{"compound": "Pb₈Ti₇GeO₂₄", "space_group": "Pm3̄m", "method": "HSE06", "net moment [μB/atom]": 0.00}
{"compound": "HfVW", "space_group": "Imma", "system": "(121) surface", "method": "r2SCAN", "work function [eV]": 3.88}
{"compound": "Zr4CN3", "space_group": "R-3m", "method": "r2SCAN", "shear modulus [GPa]": 166, "Young's modulus [GPa]": 408}
{"compound": "CaGd₂Ni₂Sn₇", "space_group": "Cmmm", "method": "r2SCAN", "volume [Å³/atom]": 23.4}
{"compound": "Zr₇Pd₁₆Ga₈Pb", "space_group": "Fm3̄m", "method": "r2SCAN", "energy of formation [eV/atom]": -0.68}
{"compound": "Y₃Rh₂Au₃ (112̄1) surface", "space_group": "P6̄2m", "method": "r2SCAN", "adsorption energy of H by r2SCAN [eV]": -0.63, "adsorption energy of CO by r2SCAN [eV]": -1.855, "adsorption energy of H less that of CO by r2SCAN [eV]": 1.22}
{"compound": "Ni2Fe3Nb(PO4)6", "space_group": "R3", "method": "r2SCAN+U", "remark": "the magnetic order is undecided", "largest atomic moment [μB]": 4.02, "magnetisation [T]": 0.03, "lead of parallel spins over the best other order [meV per magnetic atom]": -10}
{"compound": "Sr8BiZr7O24", "space_group": "P-1", "system": "(02-1) surface", "method": "r2SCAN", "surface energy [J/m2]": 1.15}
{"compound": "Y₄Sb₃Se", "space_group": "Cmmm", "method": "PBEsol", "shear modulus [GPa]": 42, "Young's modulus [GPa]": 104}
{"compound": "Cu₈Ga₇NbO₁₆", "space_group": "P1", "method": "r2SCAN", "volume [Å³/atom]": 12.0}
{"compound": "InAl2As3", "space_group": "Cc", "method": "r2SCAN+rVV10", "density [g/cm³]": 4.49, "energy above competing phases [meV/atom]": 3, "cohesive energy [eV/atom]": 3.74}
{"compound": "K2Ga4O7", "space_group": "P-31m", "system": "(11-20) surface", "method": "r2SCAN+rVV10", "surface energy [J/m2]": 1.21}